Calculated properties

At the vdW-DF2 level, FeB (Cmcm) (remark: without LO-TO splitting) shows an ω_max(Γ) of 721 1/cm. At the r2SCAN meta-GGA level, zinc-blende GaAs (F-43m) shows an ω_max(Γ) of the simulation cell of 265.3 1/cm. At the r2SCAN meta-GGA level, SrAlGaTe4 (I222) shows a static dielectric constant ε0 of 12.1. At the PET-OMat-S (machine-learned potential) level, Hf2NiSn3 (R-3m) (on the lattice of Hf2NiAl3) shows a frequency of the lowest Γ-point optical mode (negative values denote imaginary frequencies) of -36.78 1/cm.